CoNi2OsRhIr2Pt3 in P4mm
functional: PBEsol
remark: the magnetic order is undecided
net magnetization: 0.30 μB/atom

orthorhombic AcNi₂As₂ in Pnma
functional: PBEsol
modulus of rigidity: 51 GPa
E: 133 GPa

hexagonal AgZnAsO₄ in P6₃
functional: HSE06
calculated energy gap: 2.78 eV

hexagonal SrZnSi in P6₃/mmc, temperature: 1600
functional: PET-MAD
difference between the highest and lowest coefficients of linear thermal expansion along the lattice axes over 300–1600 K, from molecular dynamics with a universal machine-learning interatomic potential: 5.5 ppm/°C